| Crystal | Space group | Functional | Average interband ε₂ between 800 and 2500 nm |
|---|---|---|---|
| Y2Rh2Sn3 | C2/m, No. 12 | r²SCAN | 28 |
| La2Rh2Ir5 | R-3m, No. 166 | r²SCAN | 56 |
| Sc6Ru5Al | Immm, No. 71 | r²SCAN | 43 |
| LaIrPtP2 | P4/nmm, No. 129 | r²SCAN | 23 |